Computed values

Crystal; Space group; Case; Method; Thermopower at 600 K for a doping level of 1e+18 cm⁻³ [uV/K]; Thermopower at 600 K for a doping level of 1e+19 cm⁻³ [uV/K]; Thermopower at 600 K for a doping level of 1e+20 cm⁻³ [uV/K]; Thermopower at 600 K for a doping level of 1e+21 cm⁻³ [uV/K]
orthorhombic AsPO4; #62; negative charge carriers (e⁻); HSE06 with spin–orbit coupling; -720; -522; -325; -137